{"compound": "KGa", "space_group": "Pnma", "system": "neutral H interstitial, 32-atom cell, Ga-rich", "method": "PBEsol", "ΔE_f [eV]": -0.03}
{"compound": "Ni2PdMn", "space_group": "P4/mmm", "system": "neutral manganese vacancy, vs. pure elements, 32 atoms/cell", "method": "PET-OMat-S (machine-learned potential)", "ΔE_f [eV]": 2.11}
{"compound": "GaFeCr2N", "space_group": "P4/mmm", "system": "neutral chromium-on-iron antisite, vs. pure elements, 30 atoms/cell", "method": "SevenNet-0 (machine-learned potential)", "ΔE_f [eV]": -0.46}
{"compound": "FeTiSi", "space_group": "Pnma", "system": "neutral iron vacancy, vs. pure elements, 24 atoms/cell", "method": "r2SCAN", "ΔE_f [eV]": 1.72}
{"compound": "Ru3Sr2O8", "space_group": "C2/m", "system": "neutral ruthenium vacancy (site 1 of 2), vs. pure elements, 26 atoms/cell", "method": "HSE06", "remark": "doubtful: it includes the strain energy of another functional's geometry", "ΔE_f [eV]": 4.73}
{"compound": "Ni8HfY3", "space_group": "R3m", "system": "neutral yttrium vacancy (next to 12 Ni and 4 Y), vs. pure elements, 36 atoms/cell", "method": "WC", "remark": "doubtful: it includes the strain energy of another functional's geometry", "ΔE_f [eV]": 0.56}
{"compound": "Al2Ga2In3As7", "space_group": "P1", "system": "neutral indium-on-gallium antisite (site 2 of 2), vs. pure elements, 28 atoms/cell", "method": "HSE06", "remark": "doubtful: it includes the strain energy of another functional's geometry", "ΔE_f [eV]": 0.24}
{"compound": "Ir4Y2Ge3Si", "space_group": "P-4m2", "system": "neutral yttrium vacancy, vs. pure elements, 40 atoms/cell", "method": "r2SCAN", "ΔE_f [eV]": 4.60}